Formula	Symmetry	Case	observed	Method	Result
defect chalcopyrite CdIn2Te4	I-4	at 3 GPa	CdIn2Te4 (defect chalcopyrite, I-4) at ambient pressure: a = 6.205, c = 12.41 Å (298 K), density 5.9 g/cm³	DFT (r2SCAN)	lattice constant a 6.154 Å; lattice constant c 12.26 Å; density 6.100 g/cm³; mean distance to the nearest neighbour 2.777 Å; shortest distance from In to its first shell of neighbours 2.772 Å; longest distance from In to its first shell of neighbours 2.789 Å
hexagonal KErPo₂	No. 194	-	-	DFT-PBEsol	theoretical band gap 0.00 eV